LC-ωPBE-D3(BJ)/SMD//B3LYP-D4 run on neutral Sn–O bond hydrolysis in SnF3–OSn(OH)3 (SnO2 cluster model) in water, hydrolysis pathway, in pure water, 3 extra water molecules treated explicitly (remark: this method missed its lab check; the change with temperature is unreliable; the metal has fewer neighbors than in many solids, so may react far more easily than its film; the metal may hold too few waters; ωB97M-V's barriers on metals are below measured ones; forms with a further bridge, which can be much lower, were left out) finished: base-10 logarithm of the per-bond Eyring rate (s⁻¹) in neat water at 80 °C = 2.7, base-10 logarithm of the per-bond Eyring rate (s⁻¹) in neat water at 160 °C = 4.6
PBE0-D3(BJ)/SMD//B3LYP-D4 run on cleavage of the Si–O bond in Si(OSiH3)(CH3)2-OSiH3, a molecular model of low-k organosilicate glass, by aqueous H3PO4 + H3O⁺, 3 additional explicit water molecules, 1 M preassociated etchant, associative pathway (remark: this method missed its lab check; the change with temperature is unreliable) finished: lg(k/s⁻¹) per bond from Eyring theory at 80 °C and c(preassociated etchant) = 1 mol/L = -1.4, lg(k/s⁻¹) per bond from Eyring theory at 160 °C and c(preassociated etchant) = 1 mol/L = -0.6
PBE0-D3(BJ)/SMD//B3LYP-D4 run on H3PO4-induced Nb–N bond rupture in the oxidized niobium nitride surface model NbO(OH)2-NHNbO(OH)2 under aqueous conditions, 3 added explicit waters, c(etchant) = 1 mol/L, via initial addition of the new group to the metal (remark: this method missed its lab check; the change with temperature is unreliable; the metal has fewer neighbors than in many solids, so may react far more easily than its film; the metal may hold too few waters; ωB97M-V's barriers on metals are below measured ones; forms with a further bridge, which can be much lower, were left out) finished: common logarithm of the transition-state theory (TST) rate per bond per second in 1 molar etchant at 80 °C = 7.3, common logarithm of the transition-state theory (TST) rate per bond per second in 1 molar etchant at 160 °C = 8.4
r2SCAN-D4/SMD//B3LYP-D4 run on F⁻-induced In–O bond scission in the In2O3 model cluster InCl2(H2O)-OIn(OH)2(H2O) in water, 3 added explicit waters, c(etchant) = 1 mol/L, via initial addition of the new group to the metal (remark: this method missed its lab check; the change with temperature is unreliable; the metal has fewer neighbors than in many solids, so may react far more easily than its film; the metal may hold too few waters; ωB97M-V's barriers on metals are below measured ones; forms with a further bridge, which can be much lower, were left out) finished: common logarithm of the transition-state theory (TST) rate per bond per second in 1 molar etchant at 80 °C = 6.8
r2SCAN-D4/SMD//B3LYP-D4 run on aqueous cleavage of the Ge-Si bond of GeH2-Si on an edge of a ten-atom cage cut from silicon and capped with H, as on a (100) face, with Si elsewhere (a cluster model of SiGe) by F⁻, direct mechanism with no adduct intermediate, 3 additional explicit waters, etchant concentration 1 mol/L (remark: this method missed its lab check; the change with temperature is unreliable; ωB97M-V's barriers for Ge and SiGe are far above those from measured etch rates) finished: common logarithm of the transition-state theory (TST) rate per bond per second in 1 molar etchant at 80 °C = -11.5
r2SCAN-D4/SMD//B3LYP-D4 run on the aqueous cleavage of the Si-O bond of Si(CH2CH2CF3)(OH)2-OSiH3 (a cluster model of a low-k film or a silane's monolayer) by water (helped by H3PO4), 3 further explicit waters, etchant at 1 mol/L, associative path (remark: this method missed its lab check; the change with temperature is unreliable) finished: common logarithm of the transition-state theory (TST) rate per bond per second in 1 molar etchant at 80 °C = -1.4, common logarithm of the transition-state theory (TST) rate per bond per second in 1 molar etchant at 160 °C = -1.1
r2SCAN-D4/SMD//B3LYP-D4 run on aqueous oxidation of the Si-Sb bond of SiH2(OH)-SbH2 (a cluster model of antimony-doped silicon) by peracetic acid with HF, +3 explicit H2O, [preassociated etchant] = 1 M, one-step oxidation (remark: this method missed its lab check; the change with temperature is unreliable) finished: lg(k/s⁻¹) per bond from Eyring theory at 80 °C and c(preassociated etchant) = 1 mol/L = 2.7
ωB97M-V/C-PCM//B3LYP-D4 run on Si nitride Si-N scission by HCl (Si(NHSiH3)2F-NHSiH3 cluster, aqueous phase), 3 additional explicit water molecules, 1 M preassociated etchant, associative pathway (remark: this method missed its lab check; the change with temperature is unreliable; ωB97M-V's Si-N barriers are far below those from measured etch rates) finished: lg(k/s⁻¹) per bond from Eyring theory at 80 °C and c(preassociated etchant) = 1 mol/L = 4.6
LC-ωPBE-D3(BJ)/SMD//B3LYP-D4 run on the aqueous oxidation of the Si-Si bond of SiH-Si at a corner of a ten-atom cage cut from silicon and capped with H, as on a (111) face (a cluster model of silicon) by H2O2 with NH3, 3 further explicit waters, etchant at 1 mol/L, its parts already together, multistep oxidation (remark: this method missed its lab check; the change with temperature is unreliable) finished: lg(k/s⁻¹) per bond from Eyring theory at 80 °C and c(preassociated etchant) = 1 mol/L = -2.9
r2SCAN-D4/SMD//B3LYP-D4 run on H2F3⁻ attack on a Si(CH3)(NH2)2-NHSiH3 cluster representing SiCN with Si–N bond rupture in aqueous medium, explicit solvation by 3 further H2O, 1 mol dm⁻³ etchant, by an associative mechanism (remark: this method missed its lab check; the change with temperature is unreliable; probably overstates the barrier, as another protonated group would leave first; ωB97M-V's Si-N barriers are far below those from measured etch rates) finished: common logarithm of the transition-state theory (TST) rate per bond per second in 1 molar etchant at 80 °C = 7.1
PBE0-D3(BJ)/SMD//B3LYP-D4 run on HF2⁻ attack on a SiF3-OSi(OH)3 cluster representing SiO2 with Si–O bond rupture in aqueous medium, explicit solvation by 6 further H2O, 1 mol dm⁻³ etchant, by an associative mechanism (remark: this method missed its lab check; the change with temperature is unreliable) finished: common logarithm of the transition-state theory (TST) rate per bond per second in 1 molar etchant at 80 °C = 8.3
ωB97M-V/C-PCM//B3LYP-D4 run on the aqueous cleavage of the Si-Si bond of SiHF2-SiH3 (a cluster model of silicon) by water (helped by H3PO4), 3 further explicit waters, etchant at 1 mol/L, associative path (remark: this method missed its lab check; the change with temperature is unreliable) finished: common logarithm of the transition-state theory (TST) rate per bond per second in 1 molar etchant at 80 °C = -5.2, common logarithm of the transition-state theory (TST) rate per bond per second in 1 molar etchant at 160 °C = -3.7
LC-ωPBE-D3(BJ)/SMD//B3LYP-D4 run on F⁻-induced W–O bond scission in the WO3 model cluster WO2(OH)-OWO2OH in water, 1 further explicit water, [etchant] = 1 M, path with the metal binding the incoming group first (remark: this method missed its lab check; the change with temperature is unreliable; rough, as its top isn't a saddle; the metal has fewer neighbors than in many solids, so may react far more easily than its film; the metal may hold too few waters; with so few waters the barrier may be far off; ωB97M-V's barriers on metals are below measured ones; forms with a further bridge, which can be much lower, were left out) finished: common logarithm of the transition-state theory (TST) rate per bond per second in 1 molar etchant at 80 °C = 7.1
LC-ωPBE-D3(BJ)/SMD//B3LYP-D4 run on aqueous-phase oxidation of the germanium–silicon bond in GeH(SiH3)2-SiH3 (a model cluster for SiGe) using H2O2 as the oxidant along with HF, 3 extra waters included explicitly, relative to the preassociated etchant at 1 M, multistep oxidation path (remark: this method missed its lab check; the change with temperature is unreliable; ωB97M-V's barriers for Ge and SiGe are far above those from measured etch rates) finished: lg(k/s⁻¹) per bond from Eyring theory at 80 °C and c(preassociated etchant) = 1 mol/L = -9.9
r2SCAN-D4/SMD//B3LYP-D4 run on the aqueous cleavage of the Sc-O bond of Sc(OH)2(H2O)-OSi(OH)3 (a cluster model of a silicate of Sc) by water, 3 further explicit waters, in pure water, hydrolysis (remark: this method missed its lab check; the change with temperature is unreliable; the metal has fewer neighbors than in many solids, so may react far more easily than its film; the metal may hold too few waters; ωB97M-V's barriers on metals are below measured ones; forms with a further bridge, which can be much lower, were left out) finished: base-10 logarithm of the per-bond Eyring rate (s⁻¹) in neat water at 80 °C = 5.5, base-10 logarithm of the per-bond Eyring rate (s⁻¹) in neat water at 160 °C = 6.6
r2SCAN-D4/SMD//B3LYP-D4 run on the aqueous cleavage of the Sc-O bond of Sc(OH)2(H2O)-OSc(OH)2(H2O) (a cluster model of Sc2O3) by acid hydrolysis with H3O⁺, 3 further explicit waters, etchant at 1 mol/L, hydrolysis (remark: this method missed its lab check; the change with temperature is unreliable; the metal has fewer neighbors than in many solids, so may react far more easily than its film; the metal may hold too few waters; ωB97M-V's barriers on metals are below measured ones; forms with a further bridge, which can be much lower, were left out) finished: common logarithm of the transition-state theory (TST) rate per bond per second in 1 molar etchant at 80 °C = 6.3, common logarithm of the transition-state theory (TST) rate per bond per second in 1 molar etchant at 160 °C = 7.3
ωB97M-V/C-PCM//B3LYP-D4 run on HF2⁻ attack on a Sc(OH)F(H2O)-OSc(OH)2(H2O) cluster representing Sc2O3 with Sc–O bond rupture in aqueous medium, 3 added explicit waters, c(etchant) = 1 mol/L, via initial addition of the new group to the metal (remark: this method missed its lab check; the metal has fewer neighbors than in many solids, so may react far more easily than its film; the metal may hold too few waters; ωB97M-V's barriers on metals are below measured ones; forms with a further bridge, which can be much lower, were left out) finished: common logarithm of the transition-state theory (TST) rate per bond per second in 1 molar etchant at 25 °C = 1.9
ωB97M-V/C-PCM//B3LYP-D4 run on the aqueous cleavage of the Si-Ge bond of Si(GeH3)(OH)2-GeH3 (a cluster model of SiGe) by F⁻, 6 further explicit waters, etchant at 1 mol/L, associative path (remark: this method missed its lab check; the change with temperature is unreliable; ωB97M-V's barriers for Ge and SiGe are far above those from measured etch rates) finished: common logarithm of the transition-state theory (TST) rate per bond per second in 1 molar etchant at 80 °C = 7.6
LC-ωPBE-D3(BJ)/SMD//B3LYP-D4 run on Si nitride Si-N scission by HF (Si(NH2)2(OH)-NHSiH3 cluster, aqueous phase), explicit solvation by 2 further H2O, 1 mol dm⁻³ etchant, by an associative mechanism (remark: this method missed its lab check; the change with temperature is unreliable; probably overstates the barrier, as another protonated group would leave first; a deeper minimum may come first, from which it would be higher; ωB97M-V's Si-N barriers are far below those from measured etch rates) finished: common logarithm of the transition-state theory (TST) rate per bond per second in 1 molar etchant at 80 °C = 5.4
r2SCAN-D4/SMD//B3LYP-D4 run on the aqueous cleavage of the Nb-O bond of NbO(OH)2-ONbO(OH)2 (a cluster model of Nb2O5) by H2O2 (keeping its O-O bond), 3 further explicit waters, etchant at 1 mol/L, a path on which the metal first binds the new group (remark: this method missed its lab check; the change with temperature is unreliable; another path, with a much lower barrier, may be taken instead; rough, as its top isn't a saddle; the metal has fewer neighbors than in many solids, so may react far more easily than its film; the metal may hold too few waters; ωB97M-V's barriers on metals are below measured ones; forms with a further bridge, which can be much lower, were left out) finished: common logarithm of the transition-state theory (TST) rate per bond per second in 1 molar etchant at 80 °C = 7.8
r2SCAN-D4/SMD//B3LYP-D4 run on HCl-mediated In–N bond scission in the InN model cluster In(OH)F(H2O)-NHIn(OH)2(H2O) in water, microsolvated by 3 additional H2O, c(preassociated etchant) = 1 mol/L, entering ligand first adds to the metal center (remark: this method missed its lab check; the change with temperature is unreliable; the metal has fewer neighbors than in many solids, so may react far more easily than its film; the metal may hold too few waters; ωB97M-V's barriers on metals are below measured ones; forms with a further bridge, which can be much lower, were left out) finished: lg(k/s⁻¹) per bond from Eyring theory at 80 °C and c(preassociated etchant) = 1 mol/L = 4.0
r2SCAN-D4/SMD//B3LYP-D4 run on HF cleavage of the Si-O bond of SiH(CH3)2-OSiH3, a cluster model of a silylated oxide or low-k film, in water, explicit solvation by 3 further H2O, 1 mol dm⁻³ etchant, by an associative mechanism (remark: this method missed its lab check; the change with temperature is unreliable) finished: common logarithm of the transition-state theory (TST) rate per bond per second in 1 molar etchant at 80 °C = -0.1
PBE0-D3(BJ)/SMD//B3LYP-D4 run on Ge–H bond of GeH2(SiH3)–H, a SiGe cluster model, cleaved by HF2⁻ with NH4⁺ in water, 1 M pre-complexed etchant, +3 explicit H2O, direct reaction, no adduct formed (remark: this method missed its lab check; the change with temperature is unreliable; ωB97M-V's barriers for Ge and SiGe are far above those from measured etch rates) finished: lg(k/s⁻¹) per bond from Eyring theory at 80 °C and c(preassociated etchant) = 1 mol/L = -7.3
ωB97M-V/C-PCM//B3LYP-D4 run on the aqueous cleavage of the Sn-O bond of SnF3-OSn(OH)3 (a cluster model of SnO2) by F⁻, 3 further explicit waters, etchant at 1 mol/L, a path on which the metal first binds the new group (remark: this method missed its lab check; the change with temperature is unreliable; rough, as its top isn't a saddle; the metal has fewer neighbors than in many solids, so may react far more easily than its film; the metal may hold too few waters; ωB97M-V's barriers on metals are below measured ones; forms with a further bridge, which can be much lower, were left out) finished: common logarithm of the transition-state theory (TST) rate per bond per second in 1 molar etchant at 80 °C = -0.2